Formula	Method	Remark	Bond dissociation enthalpy at 298 K [kJ/mol]	Gibbs energy of reaction at 298 K and 1 bar [kJ/mol]	Gibbs energy of reaction at 500 K and 1 bar [kJ/mol]	Gibbs energy of reaction at 700 K and 1 bar [kJ/mol]
gas-phase reaction ZrCl4(OH2) → ZrCl4 + H2O	ωB97M-V//PBE0-D3(BJ)	not checked against measurements	63.5	28	3	-20